La3ScGe3 in P-6m2, Ti substituting for Sc, 1 in 4 by RPBE -> density of electronic states g(E) within roughly 0.4 eV on either side of the Fermi level 0.699 states/eV per atom, near-E_F spin polarization 10.83 %, total spin magnetic moment of the cell 1.218 μB, highest spin magnetic moment among all atomic sites 0.801 μB
NbMoN2 (niobium molybdenum nitride) in P6_3/mmc, oxygen on the nitrogen site (ON), 1 in every 16 substituted by DFT-PBE -> density of electronic states g(E) within roughly 0.4 eV on either side of the Fermi level 0.363 states/eV per atom
PtSeTe in P3m1, neutral antisite selenium on the tellurium sublattice (SeTe), 27-atom supercell by DFT (LDA) -> density of electronic states g(E) within roughly 0.4 eV on either side of the Fermi level 0.334 states/eV per atom
Zr3MoN4 in P-6m2, Hf substituting for Zr (site 2 of 2), 1 in 12 by rSCAN -> density of electronic states g(E) within roughly 0.4 eV on either side of the Fermi level 0.499 states/eV per atom